Computed values

Q: What does GGA-PBEsol give for silver copper oxide (AgCuO) (#67) (ε_[001] = +1%, uniaxial) (remark: doubtful)?
A: The lattice parameter b is 7.518 Å and the cell parameter along the c axis is 3.957 Å.